First-principles data

r2SCAN+rVV10 predicts that ScPd₃(100)/SrTiO₃(100) has a shortest distance across of 2.04 Å and an interface dipole of 2.82 eV.

r2SCAN+rVV10 predicts that Pnma PtSi(011) on P63mc CdSe(10-10) (remark: this method failed a lab check: work of separation) has a work of separation of 0.889 J/m².

r2SCAN+rVV10 predicts that ordered Ga₀.₈Al₀.₂As (#160) has an energy given off on taking up solid Mg of 0.71 eV per Mg atom and a mass that the first step takes up as Mg of 21.4 %.

r2SCAN+rVV10 with HSE06 band edges predicts that a film of TiRu(100) on CaMg₂Bi₂(101̄1) (remark: this method failed a lab check: a barrier's change between two metals on one substrate) has an electron barrier of 0.358 eV.

r2SCAN+rVV10 predicts that Pnma Ca2Si(100) on P42/mnm TiO2(100) has a work of separation of 1.38 J/m², a shortest distance across of 2.27 Å and an interface dipole of -2.88 eV.

DFT-r2SCAN gives an amorphous SiO₂–HfO₂ dielectric stack incorporating a layer of Gd–Sr–O with cation fractions of 50% Gd and 50% Sr (remark: a learned potential made the glass) a threshold shift of -0.795 V, an added thickness of 2.54 Å and an energy per cation from its crystalline oxide of -0.714 eV.

r2SCAN+rVV10 predicts that WSi₂(001)/ZnSnSb₂(100) (remark: this method failed a lab check: work of separation) has a work of separation of 1.52 J/m².

r2SCAN+rVV10 predicts that F-43m GaN(111)A on P63/mmc InGaO3(0001), fit 2 has a work of separation of 2.63 J/m², a shortest distance across of 1.78 Å and an interface dipole of -0.238 eV.